{"compound": "Si3C", "space_group": "P-4m2", "method": "r2SCAN meta-GGA", "elongation of the equilibrium shape": 1.03, "flatness of the equilibrium shape": 1, "share of the equilibrium shape on its main form of face [%]": 95, "mean surface energy of the equilibrium shape [J/m²]": 0.78, "formation energy of a 5 nm particle [eV per atom]": 0.361, "sphericity of the equilibrium shape": 0.87}
{"compound": "Sc2Se2S", "space_group": "C2/m", "system": "Cd_i center", "method": "a hydrogen-like model (on r2SCAN's band mass)", "remark": "a hydrogen-like estimate", "defect's donor level, below the conduction-band bottom [eV]": 0.01, "defect's deepest level, from the nearer band edge [eV]": 0.05}
{"compound": "Zn3Mo2O9 (101) surface", "space_group": "P2_1/m", "method": "r2SCAN meta-GGA", "ionization energy [eV]": 6.91}
{"compound": "Ti4SiN2", "space_group": "P63/mmc", "method": "r2SCAN meta-GGA", "density [g/cm³]": 4.75, "energy above competing phases [meV/atom]": 153, "cohesive energy [eV/atom]": 6.03, "states at Fermi level [per eV per atom]": 0.48}
{"compound": "Zr3SnO8", "space_group": "P-1", "method": "r2SCAN meta-GGA", "calculated band gap [eV]": 3.84}
{"compound": "Ti3VMo", "space_group": "P2_1/m", "method": "r2SCAN meta-GGA", "net moment [μB/atom]": 0.00}
{"compound": "Zr2AlSi2 (121) surface", "space_group": "Immm", "system": "slab: large", "method": "r2SCAN meta-GGA", "adsorption energy of O by r2SCAN [eV]": -1.521}
{"compound": "BaCu2O2 (001) surface", "space_group": "I4_1/amd", "method": "r2SCAN+rVV10", "surface energy [J/m2]": 0.95}
{"compound": "BaMn2O3", "space_group": "Immm", "method": "r2SCAN meta-GGA", "density [g/cm³]": 5.85, "energy above competing phases [meV/atom]": 18, "cohesive energy [eV/atom]": 5.08}
{"compound": "Ca16BiMo15O48", "space_group": "P1", "method": "r2SCAN+U", "largest atomic moment [μB]": 1.65, "magnetisation [T]": 0.04, "lead of parallel spins over the best other order [meV per magnetic atom]": -21}
{"compound": "Nb2B", "space_group": "I4/mcm", "method": "r2SCAN meta-GGA", "bulk modulus [GPa]": 230}
{"compound": "NdAgGa3", "space_group": "I4mm", "method": "r2SCAN+rVV10", "remark": "4f moments left out", "net moment [μB/atom]": 0.00}
{"compound": "K2PdAs2", "space_group": "Cmcm", "method": "r2SCAN+rVV10", "density [g/cm³]": 4.05, "energy above competing phases [meV/atom]": -68, "cohesive energy [eV/atom]": 3.09}
{"compound": "cobalt antimony sulfide (100) surface", "space_group": "P2_13", "system": "ISPIN = 1", "method": "r2SCAN+rVV10", "surface energy [J/m2]": 1.22}
{"compound": "Ag2PbGeS4", "space_group": "Ama2", "method": "r2SCAN meta-GGA", "volume [Å³/atom]": 22.8}
{"compound": "Fe4Co", "space_group": "I4/mmm", "method": "OFR2", "energy of formation [eV/atom]": -0.05}
{"compound": "Ca7SnN6", "space_group": "Ibam", "system": "Ni on Sn's site", "method": "the study of a defect (r2SCAN, against HSE06's band edges)", "defect's formation energy in mid-gap, under the growth that favours it [eV]": 1.48}
{"compound": "PbO2", "space_group": "Pnma", "system": "(001) surface", "method": "r2SCAN meta-GGA", "surface energy [J/m2]": 0.59}
{"compound": "TaCoNi2 (122) surface", "space_group": "Amm2", "method": "r2SCAN meta-GGA", "surface energy [J/m2]": 2.76}
{"compound": "V2Rh5Ge", "space_group": "Pbam", "method": "r2SCAN, from the Fermi surface", "mean plasma frequency [eV]": 1.80}
{"compound": "hafnium carbodiimide", "space_group": "Pbcn", "method": "HSE06 hybrid DFT", "calculated band gap [eV]": 4.11}
{"compound": "CaZn2P2", "space_group": "P-3m1", "method": "r2SCAN meta-GGA", "mean surface energy of the equilibrium shape [J/m²]": 0.56, "share of the equilibrium shape on its main form of face [%]": 82, "flatness of the equilibrium shape": 1.065, "elongation of the equilibrium shape": 1, "sphericity of the equilibrium shape": 0.84, "formation energy of a 5 nm particle [eV per atom]": -0.753}
{"compound": "lanthanum tritelluride", "space_group": "Cmcm", "method": "r2SCAN+rVV10", "shear modulus [GPa]": 24, "Young's modulus [GPa]": 60}
{"compound": "Hg8Cd15WSe16S8", "space_group": "P1", "method": "r2SCAN+rVV10", "density [g/cm³]": 6.29, "energy above competing phases [meV/atom]": 125, "cohesive energy [eV/atom]": 2.60, "states at Fermi level [per eV per atom]": 0.07}
{"compound": "CuAlSnSe4", "space_group": "I-4", "method": "r2SCAN meta-GGA", "density [g/cm³]": 4.99, "energy above competing phases [meV/atom]": 16, "cohesive energy [eV/atom]": 3.58}
{"compound": "Ca7ZnF16", "space_group": "Fm-3m", "method": "PBE0", "net moment [μB/atom]": 0.00}
{"compound": "NaZr4Te8", "space_group": "R-3m", "method": "r2SCAN meta-GGA", "shear modulus [GPa]": 13, "Young's modulus [GPa]": 33}
{"compound": "BaHgHf7O16", "space_group": "R3", "method": "r2SCAN0", "energy of formation [eV/atom]": -3.50}
{"compound": "VMo (130) surface", "space_group": "Cmmm", "method": "r2SCAN meta-GGA", "work function [eV]": 4.05}
{"compound": "ZnGaAlO4", "space_group": "Imma", "method": "r2SCAN meta-GGA", "shear modulus [GPa]": 98, "Young's modulus [GPa]": 253}
{"compound": "NaMgSb", "space_group": "P4/nmm", "method": "the study of doping limits (r2SCAN, against HSE06's band edges)", "n-type doping limit below the conduction-band bottom [eV]": -0.11, "p-type doping limit above the valence-band top [eV]": -0.23}
{"compound": "Y3CBi (110) surface", "space_group": "Pm-3m", "method": "r2SCAN meta-GGA", "work function [eV]": 2.84}